First-principles data

Compound  Space group  Functional  Remark  Energy relative to the P-4m2 order with 33% unlike pairs [meV/atom]
Hg2SeTe  I-42m, No. 121  TM  doubtful: it includes the strain energy of another functional's geometry  -2.112